First-principles data

Sc2Te3 in R-3m by r²SCAN+rVV10 -> weighted surface energy γ̄ (Wulff shape) 0.33 J m⁻², Wulff area fraction of the main facet family 65 %, Wulff shape flatness 4.02, elongation of the Wulff shape 1, sphericity of the equilibrium crystal shape 0.68, 5 nm particle formation energy -1.276 eV/atom